DFT results

CH$_3$O(ads) → CH$_3$(ads) + O(ads) on the Rh(111) surface by r2SCAN+rVV10//rev-vdW-DF2 (remark: the same calculation in rev-vdW-DF2 missed its lab check; the slab's lower magnetic state isn't used) → energy barrier for the surface reaction from the adsorbed initial state 1.42 eV
SiO$_2$/4H-SiC (polar faces, model 3), model's 7 C atoms bonded to three Si and one H in the 4H-SiC in a stack by PBEsol on HSE06 geometries (remark: atoms' shifts narrowly missed their lab check; one small model of the interface) → mean initial-state C 1s binding-energy shift (relative to the mean line inside the 4H-SiC) -0.15 eV, lowest initial-state C 1s binding-energy shift (relative to the mean line inside the 4H-SiC) -0.41 eV, highest initial-state C 1s binding-energy shift (relative to the mean line inside the 4H-SiC) 0.17 eV
hexagonal gallium mononitride, As$_{\mathrm{N}}$ defect, charge +1, spin 1/2, about C1 symmetry, nucleus: N with 4 Ga at 1.93 to 1.97 Å, 3.2 Å from the atom with the most spin by DFT-HSE06 (remark: the sign means little, as η is near 1) → e²Qq/h (¹⁴N) -0.38 MHz, η$_Q$ 0.99
single-silanol-terminated (101) surface of α-cristobalite SiO$_2$ with a hydroxyl density of 4.9 nm⁻², etch step (*O)Si(OH)3 + H2O(g) → *OH + Si(OH)4(g) (H2O breaking the last Si-O back bond; once the site has reacted with 2 H2O), cell area 1.63 nm² by r2SCAN+rVV10 (remark: this method missed its lab check on barriers; a higher saddle may lie on the way) → barrier height ΔE‡ above the adsorbed pre-reaction complex 1.66 eV, ΔE$_{TS}$ vs. isolated reactants 0.85 eV, backward activation energy E$_a$,b (adsorbed products as reference) 1.22 eV
tungsten silicide (WSi$_2$) in I4/mmm, Mo$_{\mathrm{Si}}$ defect, element-rich limits at μ$_i$ = μ$_i$(pure element) or where a vacancy formation energy reaches zero, other compounds neglected by DFT-r2SCAN (remark: not checked against measurements; may not be converged with the cell's size) → dissolution energy of Mo from bulk Mo (W-rich) 3.16 eV, dissolution energy of Mo from bulk Mo (Si-rich) 3.63 eV
F_O in a-InGaZnO$_4$ (cooling rate 3 K/ps), O site, original bond lengths 1.98 Å (Zn) and 2.15, 2.17, 2.19 Å (In) by HISS (remark: a learned potential made the glass; not checked against measurements; one site in one model) → V_O filling energy per ½F$_2$ (charge 0 vacant, +1 occupied, ε$_F$ at the CBM, negative if energy is released) -5.11 eV, V_O filling energy per ½F$_2$ (charge +2 vacant, +1 occupied, ε$_F$ at the CBM, negative if energy is released) -5.17 eV
Zn at the Σ5 (001) twist GB in bcc Mo, 0.99 nm² per solute atom by DFT-r2SCAN (remark: only its sign was checked against measurements) → Rice-Wang embrittlement energy per solute atom, signed negative for embrittlers and positive for cohesion enhancers, solute at its lowest-energy site on either fracture surface -1.13 eV, areal change in separation energy caused by the solute, for the most favorable site on either fracture surface -0.18 J m⁻²
otherwise H-covered Si(001)-2×1, reaction SiH2Br2(g) → SiH2Br* + Br* (dissociative adsorption) at the two atoms of one dimer (bare Si and bare Si), 2.36 nm² cell by HSE06-D3(BJ)//r2SCAN+rVV10 (remark: its k-points omit Γ, so the gap may be too wide) → computed band gap of the thin slab before the reaction step (surface states included) 1.56 eV, vacuum-referenced highest occupied level of the unreacted slab -5.34 eV, lowest unoccupied eigenvalue of the slab prior to the step (E$_{vac}$ = 0) -3.78 eV, computed E$_{LUMO}$ − E$_{HOMO}$ of the thin slab in the TS configuration (surface states counted) 2.06 eV, computed band gap of the thin slab with adsorbed products (surface states included) 2.40 eV
amorphous MoO$_3$ with 4.1 OH/nm² (model of the native oxide on Mo), methoxo(methyl)bis(methylcyclopentadienyl)hafnium adsorbed, surface cell area 1.46 nm², p = 10 Pa by transition-state theory on r2SCAN+rVV10 (remark: not checked against measurements; a lower, reacted state exists; an electron probably moves on adsorption; one patch of a glass that a learned potential made) → log10(θ) at adsorption-desorption equilibrium for the intact molecule, 250 °C, reactions ignored -5.6
corundum (aluminum(III) oxide), P$_{\mathrm{Al}}$ defect, +2 charge state, 1 × 10²⁰ defects per cm³, excluding scattering by free carriers, isotropic average by PBEsol (partly with r2SCAN force constants) + T-matrix and Boltzmann transport (remark: the same calculation in r2SCAN missed its lab check on dopants that give free carriers) → LTC at 300 K with the defect modelled solely by its mass difference ΔM 36.4 W/mK
wurtzite aluminium nitride in P6$_3$mc, (In$_{\mathrm{Al}}$–V$_{\mathrm{Al}}$) defect complex, at the lowest point of the migration energy curve by DFT-PBEsol (remark: a rival form or path lies close; not checked against measurements) → relaxation volume at charge -3, Fermi level at the top of the valence band 13.4 Å^3, ΔV$_{rel}$ (q = -3, E$_F$ = E$_C$) -6.4 Å^3
bare (001)-oriented monoclinic HfO$_2$ surface, ordered monolayer of the thiol C18H38S (R-SH → RS* + H*, R = octadecyl, H* on a surface anion), grafting density 3.79 molecules/nm², 1 per simulation cell by rev-vdW-DF2 (remark: not checked against measurements) → per-molecule reaction energy ΔE$_r$ (from the uncoated surface and gaseous reactant, ΔE$_r$ < 0 favorable) -3.01 eV, reaction energy per unit area relative to the uncoated surface and gas-phase molecules (negative = favorable) -11.4 eV/nm²
aluminum replacing one molybdenum atom 2.3 Å below the tetragonal MoSi$_2$(110) surface terminated by molybdenum and silicon by rev-vdW-DF2 (remark: this method missed its lab check on pure metals) → substitution energy of Al for Mo relative to bulk Al and bulk Mo 2.67 eV, solute segregation energy (zero at the corresponding site 4.6 Å deep, negative where this site is more stable) -0.46 eV
Cl at an interstitial site in a-In$_2$O$_3$, site with chloride when q = -1, Cl–In bond lengths 2.56 and 2.97 Å, n-type limit with E$_F$ at the CBM, vs. 1/2 Cl$_2$ by DFT-HSE06 (remark: a learned potential made the glass; not checked against measurements; one site in one model) → E$_f$ (q = -1) -0.30 eV
aqueous cleavage of the Si-O bond of Si(CH3)(OCH3)(CH2OC(O)(C(CH3)(=CH2)))-OCH3 by acid hydrolysis with H3O⁺, 1 M etchant, 3 more waters treated explicitly, associative channel by r2SCAN-D4/SMD//B3LYP-D4 (remark: this method missed its lab check; probably too high, as the hydronium must stay beside the bond) → complexation free energy at 25 °C (reactant complex minus separated reactants) 14.1 kJ mol⁻¹, Gibbs free energy difference ΔG at 25 °C of transition state 1 (Si-O formation accompanied by H transfer) with respect to the sum of the isolated reactants 62.0 kJ mol⁻¹, Gibbs free energy of the intermediate (adduct) relative to the separated reactants at 25 °C 60.7 kJ mol⁻¹, G(TS2) − G(separated reactants) for Si–O bond breaking with H transfer at 25 °C 63.2 kJ mol⁻¹, ΔG of the product complex vs. separated reactants (25 °C) 16.7 kJ mol⁻¹
3C-carborundum, B$_{\mathrm{C}}$ defect, -1 charge state, 1 × 10²⁰ defects per cm³, excluding phonon scattering by free carriers by r2SCAN + T-matrix and Boltzmann transport (remark: this method missed its lab check on dopants that give free carriers; the change in the bonds probably reaches beyond the atoms calculated) → LTC at 300 K with the defect modelled solely by its mass difference ΔM 504 W/mK
SiClCH3* → CH3* + SiCl* on Ni(111) by optB88-vdW//rev-vdW-DF2 (remark: not checked against measurements) → reaction energy for separately adsorbed reactants and products 0.20 eV
[1-100](1 1 -2 10) symmetric tilt GB (tilt axis, then GB plane) in hcp Ru by LAK + Landauer transport (remark: the same calculation in r2SCAN missed its lab check) → AR 0.765 fΩ m², average probability of electron reflection 57.2 %, Landauer conductance per unit area 0.7472 ×10¹⁵ S/m²
amorphous mixed oxide of indium, gallium and zinc in the atomic proportions 1:3:6, O atom (bonded to 4 Zn; 3.51 Å from the defect) at an O vacancy holding one H (charge +1; as H on metal; the missing O was bonded to 2 Ga and 2 Zn; nearest metals Ga at 1.8 Å, Ga at 2.3 Å, Zn at 2.3 Å, Zn at 2.5 Å and Zn at 3.2 Å) by DFT-r2SCAN (remark: such values missed their lab check; a learned potential made the glass) → ¹⁷O NMR quadrupolar coupling parameter C_Q -1.99 MHz, asymmetry parameter η of the electric field gradient tensor 0.29
gas-phase dissociative electron attachment e⁻ + WOCl4(NHMe2) → WCl4(NHMe2)⁻ + O by r2SCAN-D4//ωB97X-D3(BJ) (remark: not checked against measurements) → minimum energy thermochemically required for the reaction at 0 K 4.21 eV
CaF2 in Fm-3m, interstitial C by r2SCAN with HSE06 band edges (remark: a lower state may be missing; an unsure finite-size correction; the host's gap may be too narrow) → (2-/3-) thermodynamic transition level above the valence band edge 8.74 eV, (2-/3-) thermodynamic transition level below the conduction band edge 0.70 eV
bare (111)-oriented iridium surface, surface Ir atom (bonded to 9 Ir, and to O of the adsorbate; 0.1 Å above the adsorbate-free surface's top heavy atom) beside reacted HCHO (split into CHO (on Ir) and H (on Ir)), surface concentration Γ = 0.98 nm⁻² by r2SCAN on r2SCAN+rVV10 geometries (remark: other products may be lower) → ground-state q$_{Bader}$(Ir) 0.18 e, QTAIM charge of Ir in the presence of the core hole, including the hole's charge 0.01 e
dimerized Ge(100)-(2×1) with one terminal Ge-H bond per dimer atom, etch step (*Ge)2(*GeH)GeH + H2O(g) + NH3(g) → (*Ge)2(*GeH)Ge(OH) + H2(g) + NH3(g) (H2O replacing H, with NH3 as the proton's relay), cell area 1.28 nm² by transition-state theory on HSE06-D3(BJ)//r2SCAN+rVV10 (remark: r2SCAN+rVV10 missed its lab check on barriers) → log₁₀[k(25 °C)/s⁻¹] for reaction from the adsorbed complex -13.9, log₁₀[k(250 °C)/s⁻¹] for reaction from the adsorbed complex -3.5, log₁₀[k(600 °C)/s⁻¹] for reaction from the adsorbed complex 2.0
amorphous silicon nitride with 20 at.% incorporated H (SiN:H, simulated as Si$_{44}$N$_{62}$H$_{26}$), reaction Si-H + HF → Si-F + H2 of one molecule with one Si-H bond, single site chosen for low TS energy, bond length: 1.48 Å, attacked Si coordination: H 1.48 Å, N 1.69 Å, N 1.72 Å, N 1.78 Å, leaving H coordination: 1 Si by PBE0-D3(BJ) on r2SCAN+rVV10 geometries (remark: the glass is a bond-switching model) → computed gamma-point energy gap of the simulation cell before exposure to the molecule 5.73 eV, computed cell bandgap at the Γ point with the molecule adjacent, prior to reaction 5.88 eV, computed Γ-point band gap of the cell at the transition state 5.82 eV, computed E$_g$(Γ) of the product cell 5.78 eV